DFT results

* hydroxylated wurtzite ZnO(0001) with a bridging OH density of 5.6 × 10¹⁴ cm⁻², surface Zn atom (bonded to 4 O; 1.3 Å below the adsorbate-free surface's top heavy atom) beside the adsorbed product of the step O-H* + GaCl3 → O-GaCl2* + HCl, coverage 0.92 × 10¹⁴ cm⁻²: HSE06 ΔSCF on r²SCAN+rVV10 geometries (remark: its lab check passed, but had no case like this; the slab has an unscreened polarization field; the slab's own field lowers the top's lines by roughly 0.2 eV against the substrate's; the product may have lower forms) E$_{B}$(Zn 2p3/2) − E$_{B}$(substrate Zn 2p3/2) 0.78 eV
* cubic Ir in Fm-3m, randomly distributed substitutional As on Ir sites, c = 12.0/100 per lattice site: GGA-PBEsol minimum interatomic distance r$_{min}$ for As-As pairs 2.84 Å, shortest As–Ir distance 2.50 Å, minimum interatomic distance r$_{min}$ for Ir-Ir pairs 2.58 Å
* an antiparallel bilayer of MgBr2 on HfSe2 in AbC AcB stacking, sites lettered from the bottom, anions in capitals, strained to a common lattice: optB86b-vdW (remark: not checked against measurements; sensitive to the choice of valence shells) interlayer spacing d (between the facing atomic planes) 3.195 Å
* initially clean anatase TiO$_{2}$(001) after substitution of 10.9 O atoms per nm², each by 2 F, cell area 1.28 nm²: r²SCAN+rVV10 (remark: a rebuilt layer, which a real surface needn't reach; from a provisional projection; the starting surface has a lower form) baseline mean ICOHP per surviving Ti–O back bond, prior to modification, surface Ti that goes on to bond 3 added F -4.18 eV, mean ICOHP per intact Ti–O back bond in the modified surface, surface Ti carrying 3 added F -3.88 eV
* hydrogenated amorphous silicon carbide (SiC:H) with 42% H (modelled as Si40C44H60), reaction Si-CH3 + HBr → Si-Br + CH4 of one molecule with one Si-CH3 bond, at one 1.88 Å bond picked for a low transition state, with the attacked Si bonded to 4 C, and the leaving C to 3 H and 1 Si at angles of 106°, 108° and 120° to the bond: PBE0-D3(BJ) on r²SCAN+rVV10 geometries (remark: the glass is a bond-switching model) calculated E$_{g}$(Γ) before the molecule arrives 4.47 eV, calculated Γ-point electronic gap of the cell in the initial state (molecule in place, not yet reacted) 4.46 eV, calculated E$_{g}$ (Γ point, TS) 4.37 eV, calculated cell bandgap at the Γ point after the reaction 4.42 eV
* bimolecular gas-phase abstraction step GeH3 + RhCl3 → GeH3Cl + RhCl2: transition-state theory with Eckart tunneling on PW6B95-D3(BJ)//ωB97X-D3(BJ) (remark: not checked against measurements; in ωB97M-V at 300 °C it's limited by collisions, so only an upper bound; a ground state's spin is unsure; needs a change of spin, so may be far slower; overstated, as the saddle lies below the reactants) log10 of the high-pressure-limit rate constant (cm³ molecule⁻¹ s⁻¹) at 100 °C for the doublet pathway -9.5, log10 of the high-pressure-limit rate constant (cm³ molecule⁻¹ s⁻¹) at 200 °C for the doublet pathway -9.5, log10 of the high-pressure-limit rate constant (cm³ molecule⁻¹ s⁻¹) at 300 °C for the doublet pathway -9.4, log10 of the high-pressure-limit rate constant (cm³ molecule⁻¹ s⁻¹) at 400 °C for the doublet pathway -9.4
* amorphous oxide of Ga and Zn in the atomic ratio 1:1, O atom (bonded to 3 Ga; 2.56 Å from the defect) at interstitial H (charge -1; as H on metal; nearest metals Zn at 1.7 Å, Ga at 1.8 Å, Zn at 2.6 Å, Ga at 2.7 Å and Zn at 2.7 Å): LAK on r²SCAN geometries (remark: such values missed their lab check; a learned potential made the glass; usually not the lowest form at this charge) ¹⁷O quadrupolar coupling constant C_Q 4.92 MHz
* ferroelectric orthorhombic HfO$_{2}$, complex of a Si atom occupying a Hf lattice site and a Mg atom occupying a Hf lattice site ($\mathrm{Si_{Hf}}$–$\mathrm{Mg_{Hf}}$), charge -3, spin 1/2, about C1 symmetry, nucleus: O with 1 Si at 1.67 Å, 1 Mg at 2.11 Å and 1 Hf at 2.14 Å, 1.67 Å from the atom with the most spin: HSE (remark: the electron may be partly the host's own) smallest-magnitude principal value of the ¹⁷O hyperfine tensor -32.5 MHz, oxygen-17 hyperfine interaction tensor eigenvalue with the middle absolute value -33.4 MHz, principal component of A(¹⁷O) with the largest absolute value -63.1 MHz, A$_{iso}$^core(¹⁷O) 7.22 MHz
* orthorhombic Cu$_{3}$Sn in Pmmn, D0a, b < c < a, (010)[001] shear, other stress components relaxed: RPBE (remark: the same calculation in r2SCAN missed its lab check) ideal shear strength (ISS) taken as the first peak in true stress 3.76 GPa
* β-Ga$_{2}$O$_{3}$, complex of a Ga vacancy and a Ca atom occupying a Ga lattice site ($\mathrm{V_{Ga}}$–$\mathrm{Ca_{Ga}}$), on Ga bonded to 4 O at 1.84 Å on average and Ga bonded to 6 O at 2.00 Å on average, magnetization 1 μB per cell at charge +1 and 2 μB per cell at charge 0: r²SCAN + one-dimensional multiphonon theory with HSE06 coupling (remark: the same atoms are lower as another defect; the spin is unsure; may be a broken-symmetry spin state; the carrier changes its orbital on the way; the host also self-traps holes; from an extrapolated curve; such values missed their lab check badly, and real capture can be far faster) hole-capture cross section of the 0 charge state at room temperature, direct multiphonon process 2.7e-17 cm²
* orthorhombic Si$_{2}$Ti in Cmcm, one excess P atom, having replaced one Si by kick-out, that Si pushed off its site: r²SCAN point-defect relaxation volume from a 216-site supercell calculation 20.9 Å3, separation between the defect atom and its nearest Si neighbour 2.23 Å
* α-cristobalite SiO2(101) with 4.9 single silanols per nm², band of the bend of OH bonded to Si (mixed with the Si-O stretch of OH bonded to Si; motion of the slab's own bonds; 2 modes per cell) at the reacting site before the step O-HfI3* + H2O → O-HfI2(OH)* + HI (earlier: HfI4 binds at O-H and loses I as HI), 1.6 nm² cell: GGA-PBEsol (remark: such values missed their lab check in r2SCAN+rVV10) intensity-weighted harmonic frequency ΣI_iω_i/ΣI_i 860 cm-1
* amorphous oxide of In and Ga in the atomic ratio 1:2, O atom (bonded to 1 In and 2 Ga; 2.64 Å from the defect) at interstitial H (charge -1; as H on metal; nearest metals Ga at 1.7 Å, Ga at 1.9 Å, In at 3.3 Å, Ga at 3.4 Å and Ga at 3.4 Å): HSE06 on r²SCAN geometries (remark: such values missed their lab check; a learned potential made the glass; usually not the lowest form at this charge) ¹⁷O quadrupolar coupling constant C_Q 5.16 MHz
* P substituting for C, plus added H, near the SiO$_{2}$/4H-SiC(11-20) interface, site 2.1 Å into 4H-SiC from slab interface 1: HSE (remark: one site in one model; a metastable level; includes a wider rearrangement of the stack; its depth differs with its charge; this method missed its lab check) +2/+1 trap level above the valence band edge of 4H-SiC 1.23 eV
* wurtzite GaN with Zn on 8.33% of the cation sites and Ti on 8.33% of the cation sites, (0001) film at 0% biaxial strain, one quasi-random Ga40Zn4Ti4N48 cell, uniform polarization reversal through the layered hexagonal structure: r²SCAN+rVV10 (remark: this method missed its lab check; real films switch at far lower fields) E$_{c}$ (intrinsic, max. path slope, forward) 37.5 MV/cm, intrinsic coercive field from the maximum slope of the switching path, backward 36.8 MV/cm
* pristine TiN(100), surface Ti atom (bonded to 5 N, and to C of the adsorbate; 0.2 Å above the adsorbate-free surface's top heavy atom) beside the adsorbed product of the step AlMe2Cl → AlMeCl* + Me*, coverage 0.86 × 10¹⁴ cm⁻²: RPBE ΔSCF on r²SCAN+rVV10 geometries (remark: its lab check passed, but had no case like this; the program warned about the relaxation's electronic state; the product may have lower forms) E$_{B}$(Ti 2p3/2) − E$_{B}$(substrate Ti 2p3/2) 0.32 eV
* inward H diffusion at Ru(10-11), most weakly bound H of a 15.1 atoms/nm² adlayer (10 per cell), others left on the surface, from its most stable surface site to the most stable site up to 2.15 Å deep, no tunneling: RPBE + harmonic transition-state theory on rescaled rev-vdW-DF2 geometries and vibrations (remark: not checked against measurements; the saddle leads to a state with another adatom moved) lg(k/s⁻¹) at 200 °C -0.7, lg(k/s⁻¹) at 300 °C 1.7, lg(k/s⁻¹) at 400 °C 3.3
* CCCHCC on the (101) face of Al/Cu-terminated θ-CuAl$_{2}$: rev-vdW-DF2 (remark: this method missed its lab check) formation energy referenced to gas-phase CH$_{4}$ and H$_{2}$ 8.49 eV
* solid Y(C12H24N3)3 (C12H24N3 has SMILES CC(C)N=C([N-]C(C)C)N1CCCCC1), molecular solid, space group: P-1, formula units per primitive cell: 2, packing: hypothetical, from the Ce analog: r²SCAN+rVV10//rev-vdW-DF2 (remark: the same calculation in rev-vdW-DF2 missed its lab check on differences between like compounds) static energy of sublimation ΔE$_{sub}$, phonons and molecular vibrations excluded 190.2 kJ mol⁻¹, latent heat of sublimation at 298 K, estimated by subtracting 2RT from the static energy 185.3 kJ mol⁻¹
* initially bare cubic TaN(100), then modified (added O: 2.6 per nm²), recoil ejection of O from the surface, outward normal impulse on an outermost oxygen atom bound to 1 surface tantalum atom, 0.77 nm² simulation cell at 0 K: r²SCAN molecular dynamics (remark: not checked against measurements; r2SCAN probably overstates the slab's magnetism) recoil energy threshold 8.97 eV, E$_{th}$(recoil)/E$_{removal}$(frozen atoms) 1.04
* the reaction ZrCpCl3* + AlI3* → ZrCpCl2* + AlClI3* on Al-terminated D023-ZrAl3(110): harmonic transition-state theory on r²SCAN+rVV10//rev-vdW-DF2 (remark: the same calculation in rev-vdW-DF2 missed its lab check on barriers; the saddle has no imaginary mode on a rigid slab; the saddle is mainly another motion than the bond's breaking; further bonds break past the saddle) log10(k$_{f}$/s⁻¹) at 200 °C, per site at unit coverages 7.2, log10(k$_{f}$/s⁻¹) at 300 °C, per site at unit coverages 8.3, log10(k$_{f}$/s⁻¹) at 400 °C, per site at unit coverages 8.9, base-10 logarithm of the per-site reverse rate constant in s⁻¹ at 300 °C and unit coverages 13.1
* otherwise hydrogen-covered silicon (111) surface, reaction F* + H* → HF(g) (recombinative desorption) at two neighbouring top atoms (Ge-F and Ge-H), surface supercell of 1.15 nm²: HSE06-D3(BJ)//r²SCAN+rVV10 (remark: not checked against measurements; a state with two lone dangling bonds may have a lower, spin-polarized form) reaction energy with products at infinite separation 2.00 eV, reaction energy to the adsorbed products, before desorption 1.65 eV, product desorption energy 0.35 eV
* gas-phase ion-pair formation e⁻ + MgCp(OSiMe3) → Mg(OSiMe3)⁺ (rearranged) + Cp⁻ + e⁻: r²SCAN-D4//ωB97X-D3(BJ) (remark: not checked against measurements) reaction threshold energy from thermochemistry at 0 K 8.75 eV
* amorphous GaF3, reaction Ga* + 3 F* + Zn(C2H5)2(g) → Ga vacancy + GaF2(C2H5)(g) + ZnF(C2H5)(g) at a top Ga atom (originally bonded to 5 F), 1.39 nm² cell: rev-vdW-DF2//r²SCAN+rVV10 (remark: r2SCAN+rVV10 missed its lab check on which materials etch; one site of one small amorphous model) overall reaction energy per atom removed 1.68 eV